Computed values

L12 Pd3Sn (space group Pm-3m, no. 221), (111) surface, film 13.8 angstroms in thickness / GGA-PBEsol / work function 4.89 eV
WP2 (space group C2/m, no. 12), (100) surface, film 11.2 angstroms in thickness / GGA-PBE / work function 4.68 eV
3R-NbS2 (space group R3m, no. 160), two-dimensional crystal, 3-layer / rev-vdW-DF2 / work function 6.32 eV
CoNiSi2 (space group P21, no. 4), (001) surface, film 4.4 angstroms in thickness / GGA-PBEsol / work function 4.81 eV
ordered Zr0.5Ti0.5Si (space group P21/m, no. 11), (100) surface, film 15.4 angstroms in thickness / GGA-PBEsol / work function 3.60 eV
Li2IrGa (space group F-43m, no. 216), (110) surface, film 6.3 angstroms in thickness / GGA-PBE / work function 3.70 eV
AgPAsI (space group Pmm2, no. 25), (110) surface, film 8.2 angstroms in thickness / LDA (remark: doubtful) / work function 5.41 eV
MoFeP (space group Pnma), (010) surface, 3.6 Å film / GGA-PBEsol (remark: doubtful) / work function 4.82 eV